{"formula": "monoclinic Cs2K2IrO6", "sg": "C2/m", "xc": "r2SCAN meta-GGA", "ΔE_f [eV per atom]": -1.22}
{"formula": "KNa2AsS4", "sg": "I-42m", "xc": "r2SCAN+rVV10", "sulfur 3p band centre (filled states only, valence band top at zero) [eV]": -1.49}